DFT results

## unsupported 6-cation-layer (001) slab cleaved from ferroelectric o-ZrO$_2$ (Pca21), c as the polar axis, (1×2) cell, adsorbates: 2 OH⁻ (positive face) and 2 H⁺ (negative face), defects per 53 Å² cell: 1 Sr_Zr and 1 V_O, dopant site: outermost cation layer at the positive polar face
r2SCAN+rVV10 results
remark: not checked against measurements
dopant solution energy (rocksalt SrO consumed, monoclinic ZrO$_2$ formed): -1.188 eV per Sr